First-principles data

According to r2SCAN meta-GGA, SrZnBiH [P3m1] has a cell volume per atom of 22.5 Å³/atom.

According to r2SCAN meta-GGA, Ag₂Cu [P4/nmm, no. 129] has a cell volume per atom of 15.3 Å³/atom.

According to r2SCAN meta-GGA, CsSe₂TeTl [C2/m, no. 12] has a cell volume per atom of 37.2 Å³/atom.

At the r2SCAN meta-GGA level, HfInMgZr [Pmmm, no. 47] shows a cell volume per atom of 21.5 Å³/atom.